DD-PBE0 on HSE06 geometries run on ferroelectric orthorhombic HfO2, Al_Hf-N_O, charge +3, spin 1/2, on the O site with 3 Hf at a mean 2.10 Å, about C1 symmetry, nucleus: Hf with 7 O at 2.08 to 2.28 Å, 3.01 Å from the atom with the most spin (remark: the electron may be partly the host's own) finished: net spin within the atom's Voronoi cell = 0.002 electrons
PBEsol on HSE06 geometries run on 4H-SiC, Mg_Si-P_Si, 4H polytype, charge +1, spin 1, on the quasi-cubic site of Si and the quasi-cubic site of Si, about C1 symmetry, nucleus: Si with 4 C at 1.85 to 1.88 Å, 1.85 Å from the atom with the most spin finished: net spin within the atom's Voronoi cell = 0.008 electrons